Calculated properties

## zinc-blende InP (space group F-43m), interstitial Sb, in the lowest form on its migration path
DFT-HSE06 results
remark: a rival form or path lies close; the same calculation in r2SCAN missed its lab check
elastic dipole P at charge +3, Fermi level at the valence band maximum, with Pij = P δij (positive for expansion of the host): 17.5 eV

## aluminium arsenide, interstitial He, in the lowest-lying minimum on its diffusion path
DFT-HSE06 results
remark: not checked against measurements
isotropic elastic dipole in charge state 0 (positive for lattice expansion): 1.8 eV

## zinc-blende ZnSe (space group F-43m), Cu on Zn's site, in its lowest form at each charge
DD-r2SCAN results
remark: not checked against measurements
elastic dipole P at charge -1, Fermi level at the valence band maximum, with Pij = P δij (positive for expansion of the host): -2.0 eV

## rock-salt TaC (space group Fm-3m), W on Ta's site
RPBE results
remark: not checked against measurements
isotropic elastic dipole (positive for lattice expansion): -3.1 eV

## zinc-blende ZnS (space group F-43m), Sn on Zn's site, in its lowest form at each charge
DD-r2SCAN results
remark: not checked against measurements
elastic dipole P at charge +1, Fermi level at the valence band maximum, with Pij = P δij (positive for expansion of the host): 9.4 eV

## fcc cobalt metal, Hf substitutional
RPBE results
remark: this method missed its lab check
isotropic elastic dipole (positive for lattice expansion): 11.1 eV

## zinc-blende CdTe (space group F-43m), vacancy of Te, in its lowest form at each charge
DFT-r2SCAN results
remark: not checked against measurements
elastic dipole P at charge +2, Fermi level at the valence band maximum, with Pij = P δij (positive for expansion of the host): 9.4 eV